DFT results

solid Mo(iPr-guan)(NtBu)2Cl, molecular solid, space group: C2/c, formula units per primitive cell: 4, packing: hypothetical, from the W analog; PBE0-D4//rev-vdW-DF2 (remark: the same calculation in rev-vdW-DF2 missed its lab check on differences between like compounds); static sublimation energy (no vibrations): 112.5 kJ/mol; sublimation enthalpy at 298 K (estimated as the static energy minus 2RT): 107.6 kJ/mol; D4 dispersion part of the static sublimation energy: 121.4 kJ/mol
solid Gd(bipy)(C6H9O2)3 (C6H9O2 has SMILES CCC(=O)C=C(C)[O-]), molecular solid, space group: P21/c, formula units per primitive cell: 4, packing: hypothetical, from the Er analog; PBE0-D4//rev-vdW-DF2 (remark: the same calculation in rev-vdW-DF2 missed its lab check on differences between like compounds); static sublimation energy (no vibrations): 195.7 kJ/mol; sublimation enthalpy at 298 K (estimated as the static energy minus 2RT): 190.8 kJ/mol; D4 dispersion part of the static sublimation energy: 194.4 kJ/mol
sublimation Co2(C8H17N2)4(s) → Co2(C8H17N2)4(g) (C8H17N2 has SMILES CC[N-]C(C)=NC(C)(C)C), molecular solid, P21/c, 4 f.u. per primitive cell; PBE0-D4//rev-vdW-DF2 (remark: the same calculation in rev-vdW-DF2 missed its lab check on differences between like compounds); static sublimation energy (no vibrations): 156.0 kJ/mol; sublimation enthalpy at 298 K (estimated as the static energy minus 2RT): 151.1 kJ/mol; D4 dispersion part of the static sublimation energy: 174.7 kJ/mol
the sublimation Mg2(tBu)4(s) → Mg2(tBu)4(g), molecular crystal, space group P21/c, 4 formula units per primitive cell; rev-vdW-DF2 (remark: this method missed its lab check on differences between like compounds; this functional's sublimation energies depend on the pseudopotentials); static sublimation energy (no vibrations): 123.2 kJ/mol; sublimation enthalpy at 298 K (estimated as the static energy minus 2RT): 118.2 kJ/mol; energy to separate the crystal into unrelaxed molecules: 130.1 kJ/mol; energy change of a free molecule on relaxing from its shape in the crystal: -7.0 kJ/mol
solid Cu(C5H2F7N2)2 (C5H2F7N2 has SMILES N=C(C(F)=C([NH-])C(F)(F)F)C(F)(F)F), molecular solid, P42/n, 4 f.u. per primitive cell; PBE0-D4//rev-vdW-DF2 (remark: the same calculation in rev-vdW-DF2 missed its lab check on differences between like compounds); static sublimation energy (no vibrations): 107.6 kJ/mol; sublimation enthalpy at 298 K: 103.0 kJ/mol; D4 dispersion part of the static sublimation energy: 113.9 kJ/mol
solid Mo(C11H19N2)2(NtBu)Cl2 (C11H19N2 has SMILES CC(C)(C)c1cc(C(C)(C)C)[n-]n1), ordered representation of a disordered molecular crystal, in space group P21/c, primitive cell containing 4 formula units; r²SCAN-D4//rev-vdW-DF2 (remark: the same calculation in rev-vdW-DF2 missed its lab check on differences between like compounds); static sublimation energy (no vibrations): 147.9 kJ/mol; sublimation enthalpy at 298 K (estimated as the static energy minus 2RT): 143.0 kJ/mol; D4 dispersion part of the static sublimation energy: 101.6 kJ/mol
solid Mo(iPr-amd)(C3H7N)Cl3 (C3H7N has SMILES CC(C)[N-2]), molecular crystal, space group P21/c, 8 formula units per primitive cell, hypothetical packing copied from the W analogue, an ordered model of a disordered crystal; rev-vdW-DF2 (remark: this method missed its lab check on differences between like compounds; this functional's sublimation energies depend on the pseudopotentials); static sublimation energy (no vibrations): 132.5 kJ/mol; sublimation enthalpy at 298 K (estimated as the static energy minus 2RT): 127.5 kJ/mol; energy to separate the crystal into unrelaxed molecules: 139.6 kJ/mol; energy change of a free molecule on relaxing from its shape in the crystal: -7.2 kJ/mol
solid Ir(C12H15Si)(cod) (C12H15Si has SMILES C[Si](C)(C)[c-]1ccc2ccccc21), molecular crystal, space group Pbca, 8 formula units per primitive cell, hypothetical packing copied from the Co analogue; r²SCAN-D4//rev-vdW-DF2 (remark: the same calculation in rev-vdW-DF2 missed its lab check on differences between like compounds); static sublimation energy (no vibrations): 117.5 kJ/mol; sublimation enthalpy at 298 K (estimated as the static energy minus 2RT): 112.5 kJ/mol; D4 dispersion part of the static sublimation energy: 85.3 kJ/mol
solid Ho(C12H19N2)3 (C12H19N2 has SMILES CC(C)N=C(C#CC1CC1)[N-]C(C)C), ordered representation of a disordered molecular crystal, in space group P$\bar{1}$, primitive cell containing 2 formula units; r²SCAN+rVV10//rev-vdW-DF2 (remark: the same calculation in rev-vdW-DF2 missed its lab check on differences between like compounds); static sublimation energy (no vibrations): 207.9 kJ/mol; sublimation enthalpy at 298 K (estimated as the static energy minus 2RT): 202.9 kJ/mol
solid Gd(bipy)(S2CNEt2)3, molecular solid, P21/c, 4 f.u. per primitive cell; r²SCAN-D4//rev-vdW-DF2 (remark: the same calculation in rev-vdW-DF2 missed its lab check on differences between like compounds); static sublimation energy (no vibrations): 245.9 kJ/mol; sublimation enthalpy at 298 K (estimated as the static energy minus 2RT): 241.0 kJ/mol; D4 dispersion part of the static sublimation energy: 140.2 kJ/mol
the sublimation Al2(hmds)2(Me)2(NH2)2(s) → Al2(hmds)2(Me)2(NH2)2(g), molecular crystal, space group P21/c, 2 formula units per primitive cell, hypothetical packing copied from the Ga analogue; rev-vdW-DF2 (remark: this method missed its lab check on differences between like compounds; this functional's sublimation energies depend on the pseudopotentials); static sublimation energy (no vibrations): 158.2 kJ/mol; sublimation enthalpy at 298 K: 153.9 kJ/mol; energy to separate the crystal into unrelaxed molecules: 164.6 kJ/mol; energy change of a free molecule on relaxing from its shape in the crystal: -6.4 kJ/mol